First-principles data

CH3C(O)CHCCH2 adsorbed on Al/Ru-terminated RuAl(110) was studied in rev-vdW-DF2, where its d(C_ads–Ru_surf), shortest equals 2.07 angstrom, its d(O_ads–Al_surf), shortest equals 1.88 angstrom, its d(O_ads–Ru_surf), shortest equals 2.38 angstrom, its longest carbon-carbon bond length in the adsorbate equals 1.49 angstrom and its d_C–O of the adsorbed species equals 1.33 angstrom.

CHOH adsorbed on Ru(0001) with an O precoverage of 9.8 nm⁻² (slab cell with a surface area of 1.02 nm²) was studied in rev-vdW-DF2, where its d(C_ads–Ru_surf), shortest equals 1.99 angstrom, its d_C–H of the adsorbed species equals 1.10 angstrom, its d_C–O of the adsorbed species equals 1.29 angstrom and its d_O–H of the adsorbed species equals 1.01 angstrom.